PBEsol gives the (11-20) surface of α-LiAlO2 (R-3m) (5.7 Å film) an ionization energy of 6.05 eV.
PBEsol gives the (100) surface of In2SeS (Pmn21) (8.1 Å film) an ionization energy of 5.44 eV.
PBE+D3(BJ) gives a freestanding sheet of α-mercury(II) iodide (1L nanosheet) an ionization energy of 6.11 eV.
optB86b-vdW gives a sheet of 1T-HfS2 (P-3m1) (3 layers) an ionization energy of 6.45 eV.